{"compound": "wurtzite GaN", "space_group": "P63mc", "system": "Li on Ga's site next to interstitial Li, charge 0, spin 1/2, about Cs symmetry, nucleus: Ga with 4 N at 1.91 to 1.97 Å and 1 Li at 2.62 Å, 1.97 Å from the atom with the most spin, mean of 2 alike", "method": "r2SCAN on HSE06 geometries", "nuclear quadrupole coupling constant (NQCC) of gallium-69 [MHz]": 18.0, "integrated spin magnetization in the atom's Voronoi volume [electrons]": -0.005}